First-principles data

We ran r2SCAN on copper cobalt tin sulfide (Cu4CoSn2S7) in C2 (remark: not the ground state) and found that its elastic Debye temperature is 320.2 K.

We ran PBEsol on a neutral Ag vacancy in NbAu4Ag in P4/mmm (24-atom cell) and found that its density of states within about 0.4 eV of the Fermi level is 0.500 states/eV per atom.

We ran HISS on the (100) surface of TaRhNiZn in I-4m2 (3.9 Å film) and found that its calculated band gap is 0.00 eV.

When Ge substituting for Bi in BiAlO3 in P4mm (1 in 8) is calculated with LDA (remark: doubtful: it includes the strain energy of another functional's geometry), the substitution energy is 1.63 eV.

When neutral antisite Ta on the In sublattice in indium tantalum oxide (InTaO4) in I41md (24-atom host supercell) is calculated with LDA (remark: doubtful: the moment doesn't fit the electron count, so bands are partly filled on this k-mesh), the net spin moment of the cell is 0.760 μB and the largest spin moment on one atom is 0.284 μB.

We ran HSE06 on a (11-20) slab of scandium indium sulfide (Sc2InS) in R3m (slab thickness = 5.3 Å) and found that its density of states within about 0.2 eV of the Fermi level is 0.496 states/eV per atom.

When Se substituting for P (next to 3 Ga and 1 In) in In4Ga4P3As5 in P3m1 (1 in 9) is calculated with r2SCAN, the substitution energy is 0.16 eV.

We ran PET-OMAD-S (machine-learned potential) on neutral antisite Pb on the Br sublattice in Pb2GeBr6 in P-31m (27-atom supercell, referenced to the pure elements) (remark: doubtful: it includes the strain energy of another functional's geometry) and found that its formation energy is 3.09 eV.

When intermetallic Pd4Ag (10-11) in R-3m (slab thickness = 4.8 Å) is calculated with r2SCAN+SOC (remark: doubtful), the density of states within about 0.2 eV of the Fermi level is 1.481 states/eV per atom.

We ran vdW-DF-C09 on a Ti atom occupying an In lattice site in fluorite-type AuIn2 (on 1 of 16 sublattice sites) and found that its density of states within about 0.4 eV of the Fermi level is 0.422 states/eV per atom.

When intermetallic Sc2HfCu (110) in P4/mmm (slab thickness = 4.4 Å) is calculated with HSEsol+SOC (remark: doubtful: it includes the strain energy of another functional's geometry), the surface energy is 1.32 J/m².

We ran LDA on CoSb2-type IrN2 and found that its formation energy is -0.37 eV per atom.